DFT results

1. sodium zinc arsenate [I4̄], +2% [100] uniaxial strain: r2SCAN lattice constant c 7.502 Å, ρ 3.808 g/cc, nearest-neighbor distance averaged over all atoms 1.829 Å, average lateral strain -1.185 %